layered hexagonal (held flat) GaN with In on 4.17% of the cation sites, stress-free, one quasi-random Ga46In2N48 cell; r2SCAN+rVV10; average Bader charge of Ga 1.71 e; average Bader charge of In 1.65 e; average Bader charge of N -1.70 e
substitutional nitrogen impurity (N_O) in amorphous In-Ga-Zn-O of composition In:Ga:Zn = 1:2:1, charge -1, as a nitride ion, with N bonded to Ga at 1.88 Å, Ga at 1.92 Å, Zn at 2.01 Å, In at 2.18 Å; DFT (r2SCAN) (remark: a learned potential made the glass); highest harmonic frequency from a partial Hessian of the defect atoms only 711 cm-1; Bader charge on that N atom -1.60 e
O vacancy near the SiO2/Si0.5Ge0.5(001) interface, with Si0.5Ge0.5 strained to Si, site in the amorphous SiO2 film, 0.7 Å off interface 2, CN = 2 (Si); hybrid DFT (HSE06) (remark: one site in one model; one charge is only metastable; this method missed its lab check; includes rebonding); configuration coordinate displacement ΔQ for the +2/0 transition 12.5 amu^½ Å
gas-phase reaction SiHCl3 → SiHCl2 + Cl; ωB97M-V//PBE0-D3(BJ); BDE at 298 K 467.1 kJ mol⁻¹; ΔG_rxn at 298 K and 1 bar 423 kJ mol⁻¹; ΔG_rxn at 500 K and 1 bar 393 kJ mol⁻¹; ΔG_rxn at 700 K and 1 bar 363 kJ mol⁻¹
TiN(111) with θ(O) = 1 at the next N sites and θ(H) = 1/3 on top of the O, reaction O-H* + MoOF4 → O-MoF4(OH)*, 0.93 nm² surface unit cell; r2SCAN+rVV10 (remark: this method missed its lab check on barriers); transition-state energy relative to the separated reactants -1.36 eV
an isolated pair of neutral Be and Co atoms, lowest electronic state found, relative to the separate atoms; scalar-relativistic PBE0 (remark: not checked against measurements); E_int at R = 0.35 Å 623.2 eV; E_int at R = 0.4 Å 441.1 eV; E_int at R = 0.45 Å 322.3 eV; E_int at R = 0.5 Å 239.7 eV; E_int at R = 0.6 Å 134.0 eV; E_int at R = 0.7 Å 74.96 eV
gaseous Si(OEt)⁻, triplet, anion of: ethoxosilicon; PBE0-D3(BJ)//ωB97X-D3(BJ) (remark: the singlet is spin-contaminated, so the true gap is probably about twice this); ΔE_elec(singlet − triplet) 0.16 eV
atomic Cl adsorbed on hydroxylated α-Al2O3(0001), with 5.1 terminal OH and 5.1 bridging OH per nm², coverage 0.73 per nm²; r2SCAN+rVV10; shortest Cl_ads–O_surf bond distance 2.46 Å; shortest hydrogen bond donated by surface O-H groups, H···Cl distance 1.99 Å